Calculated properties

formula, symmetry, method, result
tetragonal copper iron bromide CuFeBr4, "P-42c, no. 112", r2SCAN, theoretical density 4.16 g/cm^3; ΔE vs. competing phases -31 meV atom⁻¹; energy of cohesion 2.95 eV atom⁻¹
trigonal lithium vanadium fluoride LiVF3, "P-31c, no. 163", r²SCAN+rVV10, theoretical density 3.64 g/cm^3; ΔE vs. competing phases 40 meV atom⁻¹; energy of cohesion 4.92 eV atom⁻¹
Ba5Mn2O9, Imm2, PBE+U, theoretical density 5.93 g/cm^3
rhombohedral CaMg2TeO6, "R3, no. 146", r²SCAN+rVV10, theoretical density 4.59 g/cm^3; ΔE vs. competing phases 41 meV atom⁻¹; energy of cohesion 5.01 eV atom⁻¹
monoclinic lithium lanthanum iodide Li3LaI6, "C2, no. 5", r²SCAN+rVV10, theoretical density 4.45 g/cm^3; ΔE vs. competing phases 34 meV atom⁻¹; energy of cohesion 3.28 eV atom⁻¹
tetragonal PbSiN2, "I-42d, no. 122", r2SCAN, theoretical density 8.05 g/cm^3; ΔE vs. competing phases 316 meV atom⁻¹; energy of cohesion 4.70 eV atom⁻¹
monoclinic AgPS3, "C2/m, no. 12", r²SCAN+rVV10, theoretical density 3.72 g/cm^3; ΔE vs. competing phases -1 meV atom⁻¹; energy of cohesion 3.43 eV atom⁻¹
cubic Co2FeGa intermetallic, "Pm-3m, no. 221", PBE, theoretical density 8.60 g/cm^3; ΔE vs. competing phases 37 meV atom⁻¹; energy of cohesion 4.58 eV atom⁻¹; electronic DOS g(EF) 0.24 per eV per atom
ZrSiSb, P4/nmm, r2SCAN, theoretical density 6.55 g/cm^3; ΔE vs. competing phases 21 meV atom⁻¹; energy of cohesion 4.93 eV atom⁻¹; electronic DOS g(EF) 0.33 per eV per atom
monoclinic Y2MgO2Br4, "P2_1/m, no. 11", r2SCAN, theoretical density 4.39 g/cm^3; ΔE vs. competing phases 23 meV atom⁻¹; energy of cohesion 5.03 eV atom⁻¹
tetragonal cesium potassium indium telluride Cs4KInTe4, "I-4, no. 82", r²SCAN+rVV10, theoretical density 4.02 g/cm^3; energy of cohesion 2.78 eV atom⁻¹
SrBeN3, P4/mbm, PBE, theoretical density 3.43 g/cm^3; energy of cohesion 4.87 eV atom⁻¹; electronic DOS g(EF) 0.31 per eV per atom
orthorhombic thallium platinum selenide Tl2PtSe2, "Pbam, no. 55", r²SCAN+rVV10, theoretical density 9.84 g/cm^3; ΔE vs. competing phases 13 meV atom⁻¹; energy of cohesion 3.68 eV atom⁻¹
cubic cesium potassium cobalt fluoride Cs2KCoF6, "Fm-3m, no. 225", r²SCAN+U, theoretical density 4.35 g/cm^3; ΔE vs. competing phases -45 meV atom⁻¹
monoclinic Fe3Br5F2, "P2/m, no. 10", r²SCAN+U+rVV10, theoretical density 4.27 g/cm^3; ΔE vs. competing phases 35 meV atom⁻¹
trigonal lanthanum rhodium oxide LaRh2O6, "P-31m, no. 162", r2SCAN, theoretical density 6.10 g/cm^3; ΔE vs. competing phases 62 meV atom⁻¹; energy of cohesion 5.18 eV atom⁻¹